Relaxed structures from a DFT study of these cases:
- the reaction NiCl2(PMe3)* + PMe3(g) → NiCl2(PMe3)2* at a top Ni atom (originally bonded to 5 O) on bare NiO(100)
- the reaction NiCl2(PMe3)2* + 2 H* (on O) → Ni vacancy holding 2 H + NiCl2(PMe3)2(g) at a top Ni atom (originally bonded to 5 O) on bare NiO(100)
- the reaction Ni* + 2 HCl(g) + 2 PMe3(g) → Ni vacancy holding 2 H + NiCl2(PMe3)2(g) at a top Ni atom (originally bonded to 5 O) on bare NiO(100)
- the etch reaction NiO(s) + 2 HCl(g) + 2 PMe3(g) → NiCl2(PMe3)2(g) + H2O(g) of bulk NiO (Fm-3m)
- a top Ni atom (originally bonded to 5 O) carrying 2 Cl and 1 PMe3 (the surface has 2 H on its O atoms) on bare NiO(100)
- a top Ni atom (originally bonded to 5 O) carrying 2 Cl and 2 PMe3 (the surface has 2 H on its O atoms) on bare NiO(100)

They can include metastable forms and reference structures, such as a clean host or a free molecule. Learned potentials proposed many of the starting structures, and made any amorphous part.

A slab (C6Cl2H20Ni80O80P2), relaxed in r2SCAN+rVV10 with the first 64 atoms held:
190
Lattice="11.7531 0 0 2.9383 11.7208 0 0 0 27.5" pbc="T T F"
O 0 0.001 6
O 2.938 0.001 6
O 5.876 0.001 6
O 8.815 0.001 6
Ni 1.469 1.471 6.013
Ni 4.407 1.471 6.012
Ni 7.346 1.471 6.012
Ni 10.284 1.471 6.012
O 2.938 2.932 6
O 5.876 2.932 6
O 8.815 2.932 6
O 11.753 2.932 6
Ni 1.469 4.401 6.013
Ni 4.407 4.401 6.013
Ni 7.346 4.401 6.013
Ni 10.284 4.401 6.013
O 2.938 5.862 6
O 5.876 5.862 6
O 8.815 5.862 6
O 11.753 5.862 6
Ni 4.407 7.331 6.013
Ni 7.346 7.331 6.013
Ni 10.284 7.331 6.013
Ni 13.222 7.331 6.013
O 2.938 8.792 6
O 5.877 8.792 6
O 8.815 8.792 6
O 11.753 8.792 6
Ni 4.407 10.261 6.013
Ni 7.346 10.261 6.013
Ni 10.284 10.261 6.013
Ni 13.222 10.261 6.013
Ni 2.938 2.915 8.049
Ni 5.877 2.915 8.049
Ni 8.815 2.915 8.049
Ni 11.753 2.915 8.049
Ni 2.938 5.845 8.049
Ni 5.877 5.845 8.049
Ni 8.815 5.845 8.049
Ni 11.753 5.845 8.049
Ni 2.938 8.775 8.049
Ni 5.877 8.775 8.049
Ni 8.815 8.775 8.049
Ni 11.753 8.775 8.049
Ni 2.938 11.705 8.049
Ni 5.876 11.705 8.049
Ni 8.815 11.705 8.049
Ni 11.753 11.705 8.049
O 1.469 1.448 8.062
O 4.407 1.448 8.061
O 7.346 1.448 8.061
O 10.284 1.448 8.062
O 1.469 4.378 8.062
O 4.407 4.378 8.062
O 7.346 4.378 8.062
O 10.284 4.378 8.062
O 4.407 7.308 8.062
O 7.346 7.308 8.062
O 10.284 7.308 8.062
O 13.222 7.308 8.062
O 4.407 10.238 8.062
O 7.346 10.238 8.062
O 10.284 10.238 8.062
O 13.222 10.238 8.062
Ni 1.471 1.442 10.125
Ni 4.405 1.442 10.123
Ni 7.346 1.439 10.123
Ni 10.286 1.44 10.123
O 2.94 2.909 10.128
O 5.876 2.904 10.123
O 8.816 2.902 10.12
O 11.757 2.909 10.128
Ni 1.474 4.376 10.133
Ni 4.412 4.379 10.131
Ni 7.343 4.375 10.129
Ni 10.285 4.372 10.122
O 2.927 5.833 10.133
O 5.883 5.831 10.132
O 8.818 5.838 10.125
O 11.76 5.844 10.128
Ni 4.406 7.304 10.128
Ni 7.34 7.298 10.132
Ni 10.283 7.304 10.127
Ni 13.229 7.31 10.148
O 5.882 8.778 10.137
O 8.81 8.767 10.132
O 11.756 8.766 10.134
Ni 4.401 10.223 10.149
Ni 7.341 10.227 10.136
Ni 10.282 10.228 10.125
Ni 13.228 10.225 10.142
O 2.941 11.694 10.132
O 5.871 11.69 10.128
O 8.812 11.694 10.128
O 11.757 11.691 10.13
O 2.928 8.778 10.16
O 4.4 7.301 12.121
O 1.471 1.446 12.191
O 4.415 1.44 12.181
O 7.347 1.425 12.188
O 10.281 1.438 12.184
Ni 2.944 2.908 12.208
Ni 5.887 2.898 12.195
Ni 8.816 2.892 12.195
Ni 11.76 2.902 12.198
O 1.493 4.381 12.217
O 4.415 4.365 12.196
O 7.357 4.353 12.182
O 10.285 4.354 12.179
Ni 8.817 5.82 12.196
Ni 11.759 5.829 12.193
Ni 2.976 5.87 12.209
O 7.345 7.292 12.199
O 10.276 7.299 12.192
Ni 5.838 8.718 12.217
Ni 8.801 8.755 12.215
Ni 11.748 8.761 12.21
O 7.327 10.205 12.226
O 10.272 10.231 12.187
O 13.23 10.213 12.235
Ni 2.936 11.689 12.202
Ni 5.876 11.685 12.192
Ni 8.807 11.686 12.198
Ni 11.753 11.683 12.2
Ni 5.856 5.854 12.259
O 13.238 7.311 12.267
Ni 2.964 8.731 12.302
O 4.395 10.205 12.267
O 2.981 0.001 14.195
O 11.72 0.023 14.217
Ni 1.48 1.434 14.238
Ni 4.413 1.429 14.228
Ni 7.348 1.409 14.233
Ni 10.283 1.434 14.226
Ni 4.492 4.306 14.227
Ni 7.388 4.302 14.239
Ni 10.281 4.336 14.227
O 11.717 5.776 14.195
Ni 7.379 7.183 14.231
Ni 10.268 7.273 14.24
O 11.685 8.778 14.238
Ni 10.257 10.205 14.228
O 5.89 2.835 14.254
O 2.94 2.898 14.265
O 8.828 2.861 14.26
O 11.754 2.885 14.257
Ni 1.419 4.31 14.264
O 2.96 5.709 14.256
O 6.003 5.684 14.283
O 8.856 5.804 14.252
Ni 13.085 7.299 14.344
O 5.974 8.715 14.284
O 8.789 8.747 14.274
Ni 13.182 10.247 14.276
Ni 7.379 10.268 14.275
Ni 4.391 10.365 14.347
O 8.821 11.677 14.258
O 11.736 11.674 14.252
O 2.832 8.856 14.521
H 5.255 8.26 14.746
H 3.395 6.401 14.772
H 5.068 5.965 16.279
H 9.581 0.332 16.354
Ni 2.844 8.885 16.493
Cl 12.979 7.065 16.67
Cl 4.571 10.588 16.667
H 11.101 9.678 16.91
H 11.218 0.653 16.987
H 3.525 5.379 16.964
C 10.224 0.283 17.24
C 4.467 5.878 17.194
H 6.379 8.247 17.42
P 13.269 10.26 17.767
H 5.028 5.283 17.92
P 4.124 7.531 17.886
C 11.513 9.801 17.915
H 9.783 0.892 18.033
C 5.804 8.08 18.332
H 11.423 8.84 18.42
H 10.953 10.567 18.455
H 6.3 7.323 18.944
H 5.76 9.027 18.868
H 2.37 6.803 19.38
C 3.408 7.106 19.511
C 13.801 10.43 19.504
H 3.104 10.7 19.528
H 3.97 6.288 19.967
H 13.66 9.484 20.025
H 13.218 11.204 20.009
H 3.452 7.971 20.172

A slab (C6Cl2H20Ni80O80P2), relaxed in r2SCAN+rVV10 with the first 64 atoms held:
190
Lattice="11.7531 0 0 2.9383 11.7208 0 0 0 27.5" pbc="T T F"
O 0 0.001 6
O 2.938 0.001 6
O 5.876 0.001 6
O 8.815 0.001 6
Ni 1.469 1.471 6.013
Ni 4.407 1.471 6.012
Ni 7.346 1.471 6.012
Ni 10.284 1.471 6.012
O 2.938 2.932 6
O 5.876 2.932 6
O 8.815 2.932 6
O 11.753 2.932 6
Ni 1.469 4.401 6.013
Ni 4.407 4.401 6.013
Ni 7.346 4.401 6.013
Ni 10.284 4.401 6.013
O 2.938 5.862 6
O 5.876 5.862 6
O 8.815 5.862 6
O 11.753 5.862 6
Ni 4.407 7.331 6.013
Ni 7.346 7.331 6.013
Ni 10.284 7.331 6.013
Ni 13.222 7.331 6.013
O 2.938 8.792 6
O 5.877 8.792 6
O 8.815 8.792 6
O 11.753 8.792 6
Ni 4.407 10.261 6.013
Ni 7.346 10.261 6.013
Ni 10.284 10.261 6.013
Ni 13.222 10.261 6.013
Ni 2.938 2.915 8.049
Ni 5.877 2.915 8.049
Ni 8.815 2.915 8.049
Ni 11.753 2.915 8.049
Ni 2.938 5.845 8.049
Ni 5.877 5.845 8.049
Ni 8.815 5.845 8.049
Ni 11.753 5.845 8.049
Ni 2.938 8.775 8.049
Ni 5.877 8.775 8.049
Ni 8.815 8.775 8.049
Ni 11.753 8.775 8.049
Ni 2.938 11.705 8.049
Ni 5.876 11.705 8.049
Ni 8.815 11.705 8.049
Ni 11.753 11.705 8.049
O 1.469 1.448 8.062
O 4.407 1.448 8.061
O 7.346 1.448 8.061
O 10.284 1.448 8.062
O 1.469 4.378 8.062
O 4.407 4.378 8.062
O 7.346 4.378 8.062
O 10.284 4.378 8.062
O 4.407 7.308 8.062
O 7.346 7.308 8.062
O 10.284 7.308 8.062
O 13.222 7.308 8.062
O 4.407 10.238 8.062
O 7.346 10.238 8.062
O 10.284 10.238 8.062
O 13.222 10.238 8.062
Ni 1.467 1.44 10.125
Ni 4.407 1.443 10.122
Ni 7.347 1.442 10.121
Ni 10.287 1.441 10.127
O 2.938 2.911 10.131
O 5.873 2.914 10.126
O 8.814 2.908 10.128
O 11.754 2.91 10.133
Ni 1.472 4.376 10.142
Ni 4.401 4.38 10.147
Ni 7.343 4.377 10.133
Ni 10.282 4.374 10.126
O 5.883 5.825 10.132
O 8.812 5.838 10.13
O 11.756 5.837 10.132
Ni 4.404 7.299 10.128
Ni 7.339 7.306 10.132
Ni 10.283 7.301 10.126
Ni 13.229 7.294 10.148
O 2.927 8.771 10.137
O 5.881 8.771 10.134
O 8.817 8.766 10.124
O 11.761 8.761 10.129
Ni 4.41 10.224 10.133
Ni 7.342 10.229 10.129
Ni 10.286 10.231 10.121
Ni 13.229 10.227 10.136
O 2.939 11.694 10.131
O 5.873 11.699 10.125
O 8.818 11.7 10.12
O 11.761 11.695 10.127
O 2.926 5.825 10.158
O 4.401 7.285 12.121
O 1.457 1.428 12.186
O 4.41 1.435 12.182
O 7.362 1.432 12.179
O 10.286 1.433 12.196
Ni 2.932 2.898 12.201
Ni 5.878 2.903 12.187
Ni 8.811 2.898 12.2
Ni 11.752 2.899 12.207
O 1.477 4.375 12.236
O 7.331 4.385 12.219
O 10.27 4.357 12.188
Ni 8.801 5.833 12.212
Ni 11.749 5.822 12.202
Ni 5.838 5.865 12.211
O 7.344 7.302 12.201
O 10.276 7.295 12.189
Ni 2.975 8.712 12.218
Ni 8.818 8.769 12.195
Ni 11.76 8.757 12.195
O 4.409 10.225 12.202
O 7.356 10.238 12.183
O 10.289 10.238 12.178
O 13.248 10.207 12.226
Ni 2.94 11.676 12.215
Ni 5.884 11.691 12.195
Ni 8.821 11.697 12.193
Ni 11.763 11.683 12.197
O 4.394 4.381 12.261
Ni 2.966 5.854 12.297
O 13.24 7.277 12.264
Ni 5.855 8.738 12.263
Ni 1.468 1.398 14.226
Ni 4.419 1.415 14.233
Ni 7.354 1.404 14.227
Ni 10.288 1.41 14.239
O 2.905 2.827 14.219
O 5.922 2.848 14.191
Ni 10.256 4.348 14.227
O 11.679 5.782 14.222
Ni 10.267 7.278 14.237
Ni 7.382 7.363 14.235
O 11.719 8.789 14.198
Ni 4.5 10.241 14.236
Ni 7.39 10.248 14.24
Ni 10.281 10.217 14.225
O 8.823 2.872 14.262
O 11.736 2.877 14.263
Ni 4.392 4.211 14.338
Ni 1.425 4.304 14.278
Ni 7.383 4.284 14.263
O 5.962 5.839 14.261
O 8.786 5.811 14.27
Ni 13.077 7.257 14.335
O 8.856 8.754 14.251
O 2.964 8.863 14.284
O 6 8.875 14.293
Ni 13.171 10.249 14.279
O 2.936 11.671 14.277
O 5.89 11.715 14.251
O 8.835 11.692 14.252
O 11.757 11.684 14.257
O 2.824 5.704 14.519
H 5.257 6.323 14.714
H 3.376 8.162 14.809
H 5.572 7.925 16.355
H 1.058 2.207 16.458
H 11.051 4.09 16.452
Ni 2.801 5.661 16.493
Cl 4.587 4.017 16.672
Cl 12.959 7.46 16.655
H 6.257 6.388 16.937
C 5.733 7.296 17.24
H 2.584 2.183 17.373
C 1.533 2.464 17.41
C 11.327 4.502 17.427
H 11.08 5.562 17.444
P 1.37 4.267 17.635
H 3.374 9.11 17.812
P 4.147 6.833 18.017
H 6.349 7.852 17.951
H 1.019 1.929 18.212
H 10.777 3.964 18.202
C 3.576 8.446 18.652
H 2.644 8.324 19.203
H 5.074 5.009 19.305
H 4.336 8.889 19.299
C 1.58 4.455 19.438
C 4.724 6.012 19.544
H 2.587 4.143 19.713
H 1.443 5.501 19.712
H 12.606 3.841 19.975
H 5.541 6.586 19.987
H 3.911 5.947 20.266

A slab (C6Cl2H20Ni80O80P2), relaxed in r2SCAN+rVV10 with the first 64 atoms held:
190
Lattice="11.7531 0 0 2.9383 11.7208 0 0 0 27.5" pbc="T T F"
O 0 0.001 6
O 2.938 0.001 6
O 5.876 0.001 6
O 8.815 0.001 6
Ni 1.469 1.471 6.013
Ni 4.407 1.471 6.012
Ni 7.346 1.471 6.012
Ni 10.284 1.471 6.012
O 2.938 2.932 6
O 5.876 2.932 6
O 8.815 2.932 6
O 11.753 2.932 6
Ni 1.469 4.401 6.013
Ni 4.407 4.401 6.013
Ni 7.346 4.401 6.013
Ni 10.284 4.401 6.013
O 2.938 5.862 6
O 5.876 5.862 6
O 8.815 5.862 6
O 11.753 5.862 6
Ni 4.407 7.331 6.013
Ni 7.346 7.331 6.013
Ni 10.284 7.331 6.013
Ni 13.222 7.331 6.013
O 2.938 8.792 6
O 5.877 8.792 6
O 8.815 8.792 6
O 11.753 8.792 6
Ni 4.407 10.261 6.013
Ni 7.346 10.261 6.013
Ni 10.284 10.261 6.013
Ni 13.222 10.261 6.013
Ni 2.938 2.915 8.049
Ni 5.877 2.915 8.049
Ni 8.815 2.915 8.049
Ni 11.753 2.915 8.049
Ni 2.938 5.845 8.049
Ni 5.877 5.845 8.049
Ni 8.815 5.845 8.049
Ni 11.753 5.845 8.049
Ni 2.938 8.775 8.049
Ni 5.877 8.775 8.049
Ni 8.815 8.775 8.049
Ni 11.753 8.775 8.049
Ni 2.938 11.705 8.049
Ni 5.876 11.705 8.049
Ni 8.815 11.705 8.049
Ni 11.753 11.705 8.049
O 1.469 1.448 8.062
O 4.407 1.448 8.061
O 7.346 1.448 8.061
O 10.284 1.448 8.062
O 1.469 4.378 8.062
O 4.407 4.378 8.062
O 7.346 4.378 8.062
O 10.284 4.378 8.062
O 4.407 7.308 8.062
O 7.346 7.308 8.062
O 10.284 7.308 8.062
O 13.222 7.308 8.062
O 4.407 10.238 8.062
O 7.346 10.238 8.062
O 10.284 10.238 8.062
O 13.222 10.238 8.062
Ni 1.467 1.44 10.125
Ni 4.407 1.443 10.122
Ni 7.347 1.442 10.121
Ni 10.287 1.441 10.126
O 2.94 2.912 10.13
O 5.874 2.914 10.126
O 8.815 2.908 10.128
O 11.756 2.911 10.131
Ni 1.472 4.377 10.142
Ni 4.401 4.381 10.147
Ni 7.343 4.377 10.133
Ni 10.282 4.375 10.125
O 5.882 5.824 10.133
O 8.81 5.838 10.131
O 11.754 5.839 10.133
Ni 4.405 7.298 10.128
Ni 7.339 7.307 10.132
Ni 10.283 7.3 10.127
Ni 13.229 7.294 10.148
O 2.928 8.77 10.138
O 5.882 8.771 10.135
O 8.82 8.766 10.124
O 11.763 8.761 10.129
Ni 4.41 10.224 10.133
Ni 7.342 10.229 10.129
Ni 10.287 10.231 10.121
Ni 13.229 10.226 10.136
O 2.937 11.693 10.131
O 5.872 11.7 10.124
O 8.816 11.701 10.12
O 11.758 11.694 10.127
O 2.925 5.826 10.158
O 4.401 7.284 12.122
O 1.457 1.43 12.184
O 4.41 1.436 12.183
O 7.362 1.432 12.179
O 10.284 1.434 12.193
Ni 2.932 2.899 12.2
Ni 5.877 2.904 12.187
Ni 8.811 2.898 12.199
Ni 11.751 2.899 12.203
O 1.476 4.378 12.234
O 7.331 4.385 12.22
O 10.27 4.36 12.188
Ni 8.801 5.833 12.213
Ni 11.749 5.822 12.207
Ni 5.839 5.865 12.211
O 7.346 7.303 12.201
O 10.277 7.293 12.189
Ni 2.976 8.711 12.218
Ni 8.818 8.769 12.195
Ni 11.76 8.756 12.196
O 4.409 10.225 12.201
O 7.356 10.238 12.182
O 10.289 10.236 12.179
O 13.248 10.207 12.227
Ni 2.94 11.676 12.214
Ni 5.885 11.692 12.194
Ni 8.821 11.697 12.193
Ni 11.763 11.682 12.197
O 4.392 4.381 12.264
Ni 2.967 5.854 12.297
O 13.24 7.275 12.267
Ni 5.855 8.738 12.263
Ni 1.467 1.399 14.226
Ni 4.419 1.417 14.233
Ni 7.352 1.403 14.227
Ni 10.286 1.408 14.236
O 2.901 2.829 14.217
O 5.923 2.848 14.191
Ni 10.255 4.339 14.228
O 11.679 5.782 14.236
Ni 10.266 7.279 14.238
Ni 7.38 7.363 14.237
O 11.716 8.783 14.198
Ni 4.503 10.246 14.233
Ni 7.391 10.249 14.239
Ni 10.282 10.216 14.225
O 8.822 2.871 14.261
O 11.73 2.881 14.255
Ni 4.39 4.212 14.342
Ni 1.428 4.305 14.276
Ni 7.381 4.284 14.262
O 5.955 5.845 14.262
O 8.786 5.811 14.273
Ni 13.083 7.258 14.336
O 8.857 8.751 14.251
O 2.964 8.879 14.278
O 6.003 8.874 14.292
Ni 13.173 10.25 14.279
O 2.936 11.679 14.275
O 5.892 11.717 14.251
O 8.836 11.691 14.252
O 11.757 11.684 14.257
O 2.826 5.703 14.536
H 5.242 6.341 14.689
H 3.349 8.196 14.845
H 0.776 2.448 16.36
H 5.593 7.945 16.379
Ni 2.838 5.689 16.516
H 11.104 4.971 16.561
Cl 13.048 7.532 16.648
Cl 4.572 3.99 16.674
H 6.294 6.401 16.915
H 2.372 2.213 17.12
C 5.774 7.301 17.248
C 1.356 2.573 17.28
C 11.381 4.813 17.607
P 1.388 4.352 17.681
H 3.427 9.093 17.945
P 4.208 6.811 18.047
H 6.405 7.844 17.957
H 0.873 2.009 18.082
H 10.757 4.034 18.05
H 11.229 5.76 18.124
C 3.641 8.394 18.753
H 5.189 4.953 19.241
H 2.715 8.245 19.31
H 4.406 8.813 19.411
C 1.712 4.328 19.477
C 4.824 5.938 19.529
H 2.703 3.909 19.656
H 1.679 5.345 19.868
H 0.965 3.72 19.991
H 5.636 6.51 19.984
H 4.024 5.823 20.26

A slab (C6Cl2H20Ni80O80P2, net moment 2 μB), relaxed in r2SCAN+rVV10 with the first 64 atoms held:
190
Lattice="11.7531 0 0 2.9383 11.7208 0 0 0 27.5" pbc="T T F"
O 0 0.001 6
O 2.938 0.001 6
O 5.876 0.001 6
O 8.815 0.001 6
Ni 1.469 1.471 6.013
Ni 4.407 1.471 6.012
Ni 7.346 1.471 6.012
Ni 10.284 1.471 6.012
O 2.938 2.932 6
O 5.876 2.932 6
O 8.815 2.932 6
O 11.753 2.932 6
Ni 1.469 4.401 6.013
Ni 4.407 4.401 6.013
Ni 7.346 4.401 6.013
Ni 10.284 4.401 6.013
O 2.938 5.862 6
O 5.876 5.862 6
O 8.815 5.862 6
O 11.753 5.862 6
Ni 4.407 7.331 6.013
Ni 7.346 7.331 6.013
Ni 10.284 7.331 6.013
Ni 13.222 7.331 6.013
O 2.938 8.792 6
O 5.877 8.792 6
O 8.815 8.792 6
O 11.753 8.792 6
Ni 4.407 10.261 6.013
Ni 7.346 10.261 6.013
Ni 10.284 10.261 6.013
Ni 13.222 10.261 6.013
Ni 2.938 2.915 8.049
Ni 5.877 2.915 8.049
Ni 8.815 2.915 8.049
Ni 11.753 2.915 8.049
Ni 2.938 5.845 8.049
Ni 5.877 5.845 8.049
Ni 8.815 5.845 8.049
Ni 11.753 5.845 8.049
Ni 2.938 8.775 8.049
Ni 5.877 8.775 8.049
Ni 8.815 8.775 8.049
Ni 11.753 8.775 8.049
Ni 2.938 11.705 8.049
Ni 5.876 11.705 8.049
Ni 8.815 11.705 8.049
Ni 11.753 11.705 8.049
O 1.469 1.448 8.062
O 4.407 1.448 8.061
O 7.346 1.448 8.061
O 10.284 1.448 8.062
O 1.469 4.378 8.062
O 4.407 4.378 8.062
O 7.346 4.378 8.062
O 10.284 4.378 8.062
O 4.407 7.308 8.062
O 7.346 7.308 8.062
O 10.284 7.308 8.062
O 13.222 7.308 8.062
O 4.407 10.238 8.062
O 7.346 10.238 8.062
O 10.284 10.238 8.062
O 13.222 10.238 8.062
Ni 1.472 1.441 10.129
Ni 4.403 1.441 10.128
Ni 7.346 1.44 10.123
Ni 10.287 1.44 10.124
O 2.939 2.908 10.132
O 5.874 2.902 10.126
O 8.819 2.905 10.123
O 11.759 2.91 10.131
Ni 1.473 4.376 10.135
Ni 4.411 4.378 10.131
Ni 7.344 4.374 10.129
Ni 10.287 4.373 10.124
O 2.924 5.827 10.132
O 5.885 5.829 10.129
O 8.819 5.839 10.126
O 11.758 5.84 10.134
Ni 4.405 7.303 10.123
Ni 7.34 7.297 10.129
Ni 10.284 7.303 10.128
Ni 13.229 7.309 10.147
O 2.929 8.775 10.147
O 5.885 8.78 10.132
O 8.81 8.768 10.132
O 11.752 8.764 10.131
Ni 4.4 10.224 10.148
Ni 7.34 10.229 10.136
Ni 10.282 10.23 10.124
Ni 13.228 10.226 10.139
O 2.944 11.699 10.132
O 5.873 11.693 10.136
O 8.808 11.694 10.13
O 11.752 11.695 10.128
O 4.407 7.291 12.111
O 1.474 1.447 12.2
O 4.406 1.436 12.197
O 7.344 1.429 12.19
O 10.285 1.442 12.187
Ni 2.944 2.909 12.213
Ni 5.884 2.896 12.198
Ni 8.819 2.894 12.197
Ni 11.761 2.903 12.201
O 1.492 4.383 12.225
O 4.413 4.362 12.199
O 7.359 4.352 12.184
O 10.291 4.359 12.189
Ni 8.819 5.819 12.197
Ni 11.763 5.834 12.208
Ni 2.975 5.869 12.207
O 7.349 7.291 12.196
O 10.276 7.298 12.194
Ni 5.836 8.719 12.203
Ni 8.801 8.756 12.211
Ni 11.752 8.763 12.203
O 7.324 10.21 12.23
O 10.267 10.231 12.187
O 13.218 10.229 12.209
Ni 2.936 11.686 12.206
Ni 5.869 11.681 12.215
Ni 8.805 11.688 12.199
Ni 11.752 11.685 12.2
Ni 5.857 5.851 12.251
O 13.228 7.299 12.255
Ni 2.963 8.731 12.296
O 4.403 10.219 12.258
O 11.734 0.02 14.234
Ni 1.478 1.431 14.241
Ni 4.405 1.426 14.24
Ni 7.348 1.409 14.232
Ni 10.286 1.428 14.225
Ni 4.497 4.317 14.229
Ni 7.391 4.301 14.237
Ni 10.288 4.341 14.234
O 11.743 5.79 14.238
Ni 7.382 7.194 14.221
Ni 10.274 7.276 14.238
O 11.681 8.771 14.229
Ni 10.259 10.213 14.221
O 5.885 2.834 14.26
O 2.938 2.911 14.277
O 8.834 2.866 14.265
O 11.757 2.89 14.265
Ni 1.424 4.315 14.26
O 6.003 5.682 14.282
O 2.991 5.761 14.269
O 8.86 5.809 14.257
Ni 13.128 7.337 14.342
O 5.945 8.713 14.258
O 8.784 8.751 14.273
Ni 13.2 10.228 14.266
Ni 4.354 10.302 14.345
Ni 7.376 10.265 14.27
O 5.897 11.7 14.255
O 8.813 11.677 14.264
O 11.732 11.678 14.254
O 2.844 8.837 14.364
H 3.491 6.514 14.624
H 5.217 8.22 14.665
H 6.093 6.647 16.211
H 9.611 0.553 16.292
H 11.06 9.686 16.424
H 3.69 5.17 16.636
Cl 13.013 7.257 16.748
Ni 2.823 8.789 16.743
Cl 4.419 10.302 16.78
H 11.292 0.647 16.895
H 6.407 8.253 16.949
C 10.27 0.364 17.146
C 6.022 7.249 17.127
C 11.332 9.948 17.449
P 13.119 10.3 17.515
P 4.269 7.309 17.607
C 3.837 5.541 17.653
H 10.762 10.816 17.783
H 6.601 6.763 17.916
H 9.917 0.941 18.003
H 4.641 4.979 18.133
H 11.105 9.086 18.075
H 2.903 5.397 18.195
C 13.44 10.281 19.317
C 4.362 7.734 19.382
H 4.728 8.755 19.485
H 2.713 10.6 19.503
H 13.307 9.269 19.699
H 3.371 7.666 19.83
H 12.751 10.955 19.832
H 5.039 7.05 19.899
